DFT results

* zinc-blende SiGe (space group No. 216), antimony–boron defect pair (Sb_Si–B_Si), ordered alloy, charge state 0, Cs symmetry: r2SCAN average distance between the defect B and its 4 neighbouring Ge atoms in a supercell of 64 lattice sites sampled at a single k-point 2.144 Å, net spin magnetic moment 0 μ_B